Calculated properties

MgSi4C4 (P-3m1) was studied in r2SCAN+rVV10, where its volume equals 11 Å³ per atom.